Calculated properties

cubic CaScZnGa (F-43m, cubic); PET-OMat-S (machine-learned potential); ΔEf: -0.37 eV per atom
wurtz-stannite Cu2FeSiS4, indium incorporated on the silicon sublattice, 1/4 substitution; r²SCAN+rVV10 (remark: doubtful: the moment doesn't fit the electron count, so bands are partly filled on this k-mesh); calculated max. energy gap near EF: 0.446 eV; calculated highest occupied to lowest unoccupied eigenvalue gap: 0.000 eV
hexagonal Ba3Sr (P-6m2, hexagonal), cesium incorporated on the barium sublattice (next to 12 Ba), 1/27 substitution; WC; electronic density of states near the Fermi level (within about 0.4 eV): 1.375 states/eV per atom
rhombohedral Na4CdAs2 (11-20) surface (R-3m, rhombohedral), film 12.8 angstroms in thickness; hybrid DFT (HSE06); electron affinity: 3.06 eV
orthorhombic Mg2YPd (001) surface (Cmcm, orthorhombic), film 8.2 angstroms in thickness; DFT (PBEsol); work function φ: 3.20 eV
tetragonal CaMg4Au2 (001) surface (P42/mnm, tetragonal), film 8.9 angstroms in thickness; vdW-DF-cx; electronic density of states near the Fermi level (within about 0.2 eV): 0.307 states/eV per atom
Zr2Se (P63/mmc), S substituting for Se, 1 in 8; DFT (r2SCAN); energy of substitution: -0.58 eV
monoclinic ThBrCl (P21/m, monoclinic); optB86b-vdW; electronic density of states near the Fermi level (within about 0.4 eV): 0.474 states/eV per atom
cubic RhNi3 (Pm-3m, cubic); PET-OMat-S (machine-learned potential); V/N: 11.7 Å3/atom
orthorhombic Zr4TiAl3 (Fmmm, orthorhombic); MACE-MPA-0 (machine-learned potential) (remark: doubtful: the cell and its end members may not have kept one structure); excess enthalpy over a mechanical mixture of Fmmm Ti5Al3 and Fmmm Zr5Al3: -15.18 meV atom⁻¹
monoclinic Co14AgRh (Cm, monoclinic); DFT (PBEsol); total magnetic moment per atom: 1.45 μ_B/atom
Cu2InSi (P21/m); N12; electronic density of states near the Fermi level (within about 0.2 eV): 0.303 states/eV per atom